Simulation summary

| Crystal | Case | Functional | Remark | Shortest F(adsorbate)-Zn(surface) bond length [angstrom] | Largest Xe-F bond length change upon adsorption [angstrom] |
|---|---|---|---|---|---|
| XeF2 adsorbed on bare wurtzite ZnO(10-10) | coverage 0.75 per nm², intact | r²SCAN+rVV10 | at best metastable, as a reacted form is lower in r2SCAN+rVV10 | 2.06 | 0.096 |